When FeRhNiAl [Pmmm, #47] (cell parameters taken from FeRhPtAl) is calculated with DFT (r2SCAN), the calculated electronic band gap is 0.00 eV.
In the lab, HfO2 (phase not stated) shows a formation enthalpy of -1113.7 kJ/mol, or -3.8476 eV/atom. When rutile hafnium(IV) oxide is calculated with LAK (remark: doubtful: it includes the strain energy of another functional's geometry), the formation energy per atom is -3.94 eV atom⁻¹.